## In3AlSb4 (R3m)
DFT-PBEsol results
energy of formation: -0.07 eV per atom